Simulation summary

HfZr2Ag (space group P4/mmm, #123) was studied in WC+SOC, where its density of states within about 0.2 eV of the Fermi energy equals 0.777 states/eV per atom.